First-principles data

r2SCAN meta-GGA predicts that the asymmetric Σ3 [1-10] tilt boundary of a (55-1)/(117) bicrystal of bcc Mo has a closest Mo-Mo approach of 2.46 angstrom.

transition-state theory on HSE06-D3(BJ)//r2SCAN+rVV10 gives the reaction Mo(CO)6 → Mo(CO)5* + CO at a full inhibitor layer of benzotriazole (bound by benzotriazole + OH* → C6H4N3* + H2O; 2.1 per nm²), less one molecule per cell, on amorphous SiO<sub>2</sub> surface bearing 4.1 OH groups per nm² (A = 1.45 nm², P = 10 Pa) (remark: not checked against measurements; one patch of a glass that a learned potential made; the reference layer relaxed to a lower form; the slab has a lower form; with estimated vibrations) an Arrhenius activation energy E<sub>a</sub> with the adsorbed state as initial state, T = 250 °C of 1.35 eV, a log10 of the surface reaction rate constant relative to the adsorbed state, k in s⁻¹, T = 250 °C of 0.0, a base-10 logarithm of the reverse rate coefficient in s⁻¹ at 250 °C of 6.4, an E<sub>a</sub>,des of the gaseous product at 250 °C (Arrhenius) of 0.20 eV, a log10 of the first-order rate constant for desorption of the gaseous product in s⁻¹ at 250 °C of 11.6 and a decadic logarithm of the reaction probability per incident molecule at 250 °C of -11.2.

r2SCAN+rVV10 gives an inhibitor layer of methanesulfonic acid (bound by MeSO3H + OH* → CH3SO3* + H2O) on amorphous HfO<sub>2</sub> surface bearing 6.7 OH groups per nm² (1.19 nm² supercell, coverage of 0.8 molecules/nm²) (remark: one patch of a glass that a learned potential made) an average length of the O–Hf bonds anchoring the molecules to the surface of 2.26 angstrom, a mean charge of a molecule's largest adsorbed fragment from Bader analysis of -0.79 e and a change in cell dipole moment relative to the uninhibited surface, positive with the positive end outward of 0.16 e Å.

harmonic transition-state theory on r2SCAN+rVV10//rev-vdW-DF2 predicts that the reaction Al(CH3)3* → Al(CH3)2* + CH3* on Al-terminated θ-CuAl2(001) precovered with 2.2 dmap per nm² (1.83 nm² cell, dmap: 1-dimethylamino-2-propoxide) (remark: the same calculation in rev-vdW-DF2 missed its lab check on clean surfaces' barriers; the surface itself rearranges; the layer rearranges into a higher form than its reference, and a lower one may exist; getting through the layer probably has a higher barrier; may be too fast, as any rise to the separated fragments isn't counted) has a log₁₀ of the forward rate constant k<sub>f</sub> (s⁻¹) at 200 °C of 3.0, a log₁₀ of the forward rate constant k<sub>f</sub> (s⁻¹) at 300 °C of 4.6, a log₁₀ of the forward rate constant k<sub>f</sub> (s⁻¹) at 400 °C of 5.8 and a log10 γ (reaction probability per gas-phase collision with the surface, no blocking by the layer, 300 °C) of -2.9.

transition-state theory on r2SCAN+rVV10 predicts that the reaction [C4H9S]* + AlMe3 → Me* + [C4H9S]AlMe2 (AlMe3 = trimethylaluminium) at a full inhibitor layer of butanethiol (bound by BuSH → C4H9S* + ½ H2; 6.1 per nm²) on bare (111) face of copper (A = 1.48 nm², P = 10 Pa) (remark: not checked against measurements; a higher saddle may lie on the way; from a constrained structure, not a true saddle; with estimated vibrations) has an Arrhenius activation energy E<sub>a</sub> with the adsorbed state as initial state, T = 250 °C of 2.61 eV, a log10(A / s⁻¹) for the reaction from the adsorbed state at 250 °C of 11.4, a log10 of the surface reaction rate constant relative to the adsorbed state, k in s⁻¹, T = 250 °C of -13.8 and a decadic logarithm of the reaction probability per incident molecule at 250 °C of -27.8.

detailed balance with unit sticking on r2SCAN+rVV10//rev-vdW-DF2 predicts that IrCp(CO)2 adsorbed on Ir(211) (remark: the same calculation in rev-vdW-DF2 missed its lab check on binding energies; a pose with a barely broken bond is lower; some starts fell apart, so it may be short-lived) has a log10(k<sub>des</sub>/s⁻¹) at 200 °C of -39.6, a log10(k<sub>des</sub>/s⁻¹) at 300 °C of -29.3 and a log10(k<sub>des</sub>/s⁻¹) at 400 °C of -22.2.

optB88-vdW//rev-vdW-DF2 gives CHOH adsorbed on Si-terminated MnP-type RhSi(011) (axes b < a < c) (remark: the same calculation in rev-vdW-DF2 missed its lab check) a formation energy relative to CH<sub>4</sub>(g), H<sub>2</sub>O(g) and H<sub>2</sub>(g) of 1.51 eV.

harmonic transition-state theory on r2SCAN+rVV10//rev-vdW-DF2 predicts that the reaction Al(CH3CH(CH2)CH3)F* → Al(CH3CH(CH2)CH3)* + F* on Al/Ni-terminated NiAl(110) (remark: the same calculation in rev-vdW-DF2 missed its lab check on barriers) has a log₁₀ of the forward rate constant k<sub>f</sub> (s⁻¹) at 200 °C of 4.4, a log₁₀ of the forward rate constant k<sub>f</sub> (s⁻¹) at 300 °C of 5.9, a log₁₀ of the forward rate constant k<sub>f</sub> (s⁻¹) at 400 °C of 7.0 and a log10 of the reverse reaction rate per site in s⁻¹ at unit coverages and 300 °C of 12.7.

PBEsol on HSE06 geometries predicts that the hydrogen interstitial neighboring the hydrogen interstitial in alpha-Al<sub>2</sub>O<sub>3</sub> (R-3c, rhombohedral) (charge -1, spin 1/2, about C1 symmetry, nucleus: O with 4 Al at 1.86 to 2.11 Å and 1 H at 2.02 Å, 2.02 Å from the atom with the most spin) (remark: this charge is never the stable one) has an isotropic hyperfine parameter a for ¹⁷O of -37.0 MHz, an anisotropic ¹⁷O hyperfine coupling constant b (A∥ = a + 2b) of -10.9 MHz, a ¹⁷O quadrupolar coupling constant C<sub>Q</sub> of 1.84 MHz and a spin-up minus spin-down electron count in the atom's Voronoi cell of 0.063 electrons.

r2SCAN meta-GGA predicts that La/W-codoped HfO<sub>2</sub> in the antipolar Pbca phase, 12.5 cation% La and 6.25 cation% W (stress-free, Hf<sub>26</sub>La<sub>4</sub>W<sub>2</sub>O<sub>64</sub> SQS supercell, one configuration) (remark: not checked against measurements) has a shortest cell edge in the pseudocubic setting of 5.096 angstrom, a second-longest pseudocubic lattice parameter of 5.140 angstrom and a length of the longest pseudocubic cell edge of 5.298 angstrom.

r2SCAN-D4/SMD//B3LYP-D4 with no outer waters gives the aqueous conversion of [Ni(C10H12N2O8)(H2O)]²⁻ (octahedral, triplet, ligand bound by 2 amine N and 3 carboxyl O) to [Ni(C10H12N2O8)]²⁻ (octahedral, triplet, ligand bound by 2 amine N and 4 carboxyl O) (balanced by liquid water; ligand, in any protonation state: ethylenediaminetetraacetate) (remark: not checked against measurements; a species may have a lower form) a standard-state Gibbs free energy change (25 °C) of -12.7 kJ/mol.

HSE06 hybrid DFT predicts that a barium-for-copper substitution in cuprite Cu<sub>2</sub>O (remark: a further charge may be stable; this method missed its lab check) has a most positive stable charge state of 1 e and a lowest stable net charge of 0.00 e.

r2SCAN+rVV10 gives the reaction N (adatom) + As (top layer) → N (top layer) + As (adatom) (an adatom's exchange into the top layer) on InAs(110) surface without adsorbates (A = 1.57 nm² per surface cell) (remark: not checked against measurements) an activation energy from an intermediate of 1.06 eV and an E<sub>a</sub>,rev (from an intermediate) of 1.15 eV.

PW6B95-D3(BJ)//ωB97X-D3(BJ) predicts that Ru(CO)<sub>3</sub> + CH<sub>4</sub> → RuH(CH<sub>3</sub>)(CO)<sub>3</sub> (gas phase, oxidative addition) (remark: the same calculation in ωB97M-V missed its lab check on activation energies; part of the path wasn't followed, so the barrier may be higher) has a H(TS) − ΣH(isolated reactants) at 298 K for the singlet path of 3.2 kJ/mol.

TASK gives V_O defect in the interface region of a-Al<sub>2</sub>O<sub>3</sub> on a-InGaZn<sub>4</sub>O<sub>7</sub> (d<sub>int</sub> = 5.2 Å (in a-Al<sub>2</sub>O<sub>3</sub>, from interface #1)) (remark: one site in one model; one charge is only metastable; a nearby site is lower; a lower state of another sort isn't counted; includes a wider rearrangement of the stack; a lower structure may be missing; the same calculation in HSE06 missed its lab check) a thermodynamic transition level ε(+2/0) relative to the valence band maximum of amorphous InGaZn<sub>4</sub>O<sub>7</sub> of 3.15 eV.

LDA on r2SCAN+rVV10 geometries gives a 180° ferroelectric domain wall lying in the (10-10) plane of wurtzite ZnSe (zigzag 180° wall with IDB* atomic structure, -3% biaxial strain ⊥ P<sub>s</sub>) (remark: not checked against measurements) a σ<sub>DW</sub> of 191.9 mJ/m² and an areal energy barrier for rigid domain-wall motion by one step of 319.2 mJ/m².